Simulation summary

At the transition-state theory on r2SCAN+rVV10 level, the reaction Ru(dmpd)* + H2 → RuH(dmpd)* + H* (with that H on an atom that held the fragment) on amorphous SiO2 with 4.1 OH per nm², carrying the product of O-H* + Ru(dmpd)2 → O-Ru(dmpd)* + Hdmpd (10 Pa gas pressure, 1.45 nm² cell) (remark: not checked against measurements; one patch of a glass that a learned potential made; the precursor's own reaction is doubtful; the product can fall back, so it assumes a further step that takes 1 s; the slab has a lower form) shows a log10 of the net rate per site in s⁻¹, ignoring competing reactions (150 °C) of -10.4, a log10 of the net rate per site in s⁻¹, ignoring competing reactions (250 °C) of -10.5, a log10 of the net rate per site in s⁻¹, ignoring competing reactions (350 °C) of -10.5 and a log10 of the net rate per site in s⁻¹, ignoring competing reactions (450 °C) of -10.5.
At the transition-state theory on r2SCAN+rVV10 level, the reaction [C4H7O2]* + HfCl4 → Cl* + [C4H7O2]HfCl3 at a full inhibitor layer of butanoic acid (bound by nPrCOOH + NH2* → C4H7O2* + NH3; 4.3 per nm²) on amorphous Si3N4 with 4.3 NH2 and 4.3 NH per nm² (1.16 nm² cell, gas at 10 Pa) (remark: not checked against measurements; a higher saddle may lie on the way; an unconfirmed saddle; its edge-sharing tetrahedra may be unusually reactive; one patch of a glass that a learned potential made; the separated products may be too high; the slab has a lower form; with estimated vibrations) shows a log10 of the net rate per site in s⁻¹, ignoring competing reactions (150 °C) of -22.9, a log10 of the net rate per site in s⁻¹, ignoring competing reactions (250 °C) of -18.7 and a log10 of the net rate per site in s⁻¹, ignoring competing reactions (350 °C) of -16.0.